First-principles data

1. LiY$_{3}$Si$_{2}$O$_{8}$F$_{2}$ in C2/c: r2SCAN with spin–orbit coupling valence-band spin splitting 0.00 meV, valence-band spin-splitting coefficient α 0.00 eV Å, energy separation of the spin-split conduction bands 0.00 meV, spin-splitting coefficient α$_{CB}$ 0.00 eV Å
2. Rb3RhO3 in Cmcm: r2SCAN with spin–orbit coupling valence-band spin splitting 0.00 meV, valence-band spin-splitting coefficient α 0.00 eV Å, energy separation of the spin-split conduction bands 0.00 meV, spin-splitting coefficient α$_{CB}$ 0.00 eV Å
3. indium(III) fluoride in R-3c: r2SCAN with spin–orbit coupling valence-band spin splitting 0.00 meV, valence-band spin-splitting coefficient α 0.00 eV Å, energy separation of the spin-split conduction bands 0.00 meV, spin-splitting coefficient α$_{CB}$ 0.00 eV Å
4. Li$_{3}$AtCl$_{2}$ in Imm2: r2SCAN with spin–orbit coupling valence-band spin splitting 3 meV, valence-band spin-splitting coefficient α 0.19 eV Å, energy separation of the spin-split conduction bands 0.00 meV
5. Cs$_{3}$(NH$_{3}$)$_{4}$H$_{3}$ in I-43d: r2SCAN with spin–orbit coupling valence-band spin splitting 0.00 meV, energy separation of the spin-split conduction bands 0.00 meV
6. C16H15ClN2O6 in P-1: r2SCAN with spin–orbit coupling valence-band spin splitting 0.00 meV, valence-band spin-splitting coefficient α 0.00 eV Å, energy separation of the spin-split conduction bands 0.00 meV, spin-splitting coefficient α$_{CB}$ 0.00 eV Å
7. BiInO3 in C2/c: r2SCAN with spin–orbit coupling valence-band spin splitting 0.00 meV, valence-band spin-splitting coefficient α 0.00 eV Å, energy separation of the spin-split conduction bands 0.00 meV, spin-splitting coefficient α$_{CB}$ 0.00 eV Å
8. Na4SnGe2S6 in C2: r2SCAN with spin–orbit coupling valence-band spin splitting 8 meV, energy separation of the spin-split conduction bands 34 meV
9. Li2BaThBr8 in P2/m: r2SCAN with spin–orbit coupling valence-band spin splitting 0.00 meV, valence-band spin-splitting coefficient α 0.00 eV Å, energy separation of the spin-split conduction bands 0.00 meV, spin-splitting coefficient α$_{CB}$ 0.00 eV Å
10. C$_{4}$H$_{14}$N$_{12}$O$_{2}$ in P2$_{1}$/c: r2SCAN with spin–orbit coupling valence-band spin splitting 0.00 meV, valence-band spin-splitting coefficient α 0.00 eV Å, energy separation of the spin-split conduction bands 0.00 meV, spin-splitting coefficient α$_{CB}$ 0.00 eV Å
11. K$_{6}$PbO$_{5}$ in I4mm: r2SCAN with spin–orbit coupling valence-band spin splitting 0.00 meV, energy separation of the spin-split conduction bands 0.00 meV
12. Rb$_{2}$AgAuBr$_{6}$ in I4/mmm: r2SCAN with spin–orbit coupling valence-band spin splitting 0.00 meV, valence-band spin-splitting coefficient α 0.00 eV Å, energy separation of the spin-split conduction bands 0.00 meV, spin-splitting coefficient α$_{CB}$ 0.00 eV Å
13. BaZrBr$_{6}$ in C2/m: r2SCAN with spin–orbit coupling valence-band spin splitting 0.00 meV, valence-band spin-splitting coefficient α 0.00 eV Å, energy separation of the spin-split conduction bands 0.00 meV, spin-splitting coefficient α$_{CB}$ 0.00 eV Å
14. Pb$_{3}$(B$_{3}$O$_{7}$)(NO$_{3}$) in Pnma: r2SCAN with spin–orbit coupling valence-band spin splitting 0.00 meV, valence-band spin-splitting coefficient α 0.00 eV Å, energy separation of the spin-split conduction bands 0.00 meV, spin-splitting coefficient α$_{CB}$ 0.00 eV Å
15. RbCu3Se2 in P-3m1: r2SCAN with spin–orbit coupling valence-band spin splitting 0.00 meV, valence-band spin-splitting coefficient α 0.00 eV Å, energy separation of the spin-split conduction bands 0.00 meV, spin-splitting coefficient α$_{CB}$ 0.00 eV Å
16. YInBr$_{4}$ in C2/m: r2SCAN with spin–orbit coupling valence-band spin splitting 0.00 meV, valence-band spin-splitting coefficient α 0.00 eV Å, energy separation of the spin-split conduction bands 0.00 meV, spin-splitting coefficient α$_{CB}$ 0.00 eV Å
17. C8H24N4O20P4 in P-1: r2SCAN with spin–orbit coupling valence-band spin splitting 0.00 meV, valence-band spin-splitting coefficient α 0.00 eV Å, energy separation of the spin-split conduction bands 0.00 meV, spin-splitting coefficient α$_{CB}$ 0.00 eV Å
18. Cs6NiSi2S8 in P-1: r2SCAN with spin–orbit coupling valence-band spin splitting 0.00 meV, valence-band spin-splitting coefficient α 0.00 eV Å, energy separation of the spin-split conduction bands 0.00 meV, spin-splitting coefficient α$_{CB}$ 0.00 eV Å
19. tetraborane(10) in P2$_{1}$/c: r2SCAN with spin–orbit coupling valence-band spin splitting 0.00 meV, valence-band spin-splitting coefficient α 0.00 eV Å, energy separation of the spin-split conduction bands 0.00 meV, spin-splitting coefficient α$_{CB}$ 0.00 eV Å
20. thortveitite-type calcium pyroarsenate: r2SCAN with spin–orbit coupling valence-band spin splitting 0.00 meV, valence-band spin-splitting coefficient α 0.00 eV Å, energy separation of the spin-split conduction bands 0.00 meV, spin-splitting coefficient α$_{CB}$ 0.00 eV Å
21. Cu$_{2}$ZnF$_{8}$ in P2$_{1}$/c: r2SCAN with spin–orbit coupling valence-band spin splitting 0.00 meV, valence-band spin-splitting coefficient α 0.00 eV Å, energy separation of the spin-split conduction bands 0.00 meV, spin-splitting coefficient α$_{CB}$ 0.00 eV Å
22. HfSnS3 in P21/m: r2SCAN with spin–orbit coupling valence-band spin splitting 0.00 meV, valence-band spin-splitting coefficient α 0.00 eV Å, energy separation of the spin-split conduction bands 0.00 meV, spin-splitting coefficient α$_{CB}$ 0.00 eV Å
23. La$_{2}$YbS$_{4}$ in I-42d: r2SCAN with spin–orbit coupling valence-band spin splitting 0.00 meV, energy separation of the spin-split conduction bands 0.00 meV
24. K$_{2}$PdH$_{2}$F$_{8}$ in P2$_{1}$/c: r2SCAN with spin–orbit coupling valence-band spin splitting 0.00 meV, valence-band spin-splitting coefficient α 0.00 eV Å, energy separation of the spin-split conduction bands 0.00 meV, spin-splitting coefficient α$_{CB}$ 0.00 eV Å
25. Mg(BH4)2 in P42nm: r2SCAN with spin–orbit coupling valence-band spin splitting 0.00 meV, energy separation of the spin-split conduction bands 0.00 meV
26. C12H12ClFN2O3 in P-1: r2SCAN with spin–orbit coupling valence-band spin splitting 0.00 meV, valence-band spin-splitting coefficient α 0.00 eV Å, energy separation of the spin-split conduction bands 0.00 meV, spin-splitting coefficient α$_{CB}$ 0.00 eV Å
27. TlIn$_{2}$GaBr$_{4}$ in P2/m: r2SCAN with spin–orbit coupling valence-band spin splitting 0.00 meV, valence-band spin-splitting coefficient α 0.00 eV Å, energy separation of the spin-split conduction bands 0.00 meV, spin-splitting coefficient α$_{CB}$ 0.00 eV Å
28. MgZn$_{3}$(CO$_{3}$)$_{4}$ in R-3: r2SCAN with spin–orbit coupling valence-band spin splitting 0.00 meV, valence-band spin-splitting coefficient α 0.00 eV Å, energy separation of the spin-split conduction bands 0.00 meV, spin-splitting coefficient α$_{CB}$ 0.00 eV Å
29. Sr4PdIr2O9 in P1: r2SCAN with spin–orbit coupling valence-band spin splitting 29 meV, valence-band spin-splitting coefficient α 0.11 eV Å, energy separation of the spin-split conduction bands 23 meV, spin-splitting coefficient α$_{CB}$ 0.12 eV Å
30. Ga3Cl7 in Pna21: r2SCAN with spin–orbit coupling valence-band spin splitting 0.00 meV, energy separation of the spin-split conduction bands 7 meV
31. Sr$_{2}$MgBiSb in Cmc2$_{1}$: r2SCAN with spin–orbit coupling valence-band spin splitting 20 meV, valence-band spin-splitting coefficient α 0.69 eV Å, energy separation of the spin-split conduction bands 0.00 meV, spin-splitting coefficient α$_{CB}$ 0.18 eV Å
32. KCa3SbO6 in R-3c: r2SCAN with spin–orbit coupling valence-band spin splitting 0.00 meV, valence-band spin-splitting coefficient α 0.00 eV Å, energy separation of the spin-split conduction bands 0.00 meV, spin-splitting coefficient α$_{CB}$ 0.00 eV Å